Calculated properties

Within rev-vdW-DF2, AlH3(N(CH3)3) adsorbed on Al/Ni-terminated NiAl(110) precovered with 6.4 Cl per nm² (0.94 nm² cell) (remark: the layer rearranges into a higher form than its reference, and a lower one may exist; the search may have missed a lower arrangement of the layer) is found to have a maximum Al-H bond length within the adsorbate of 1.81 Å.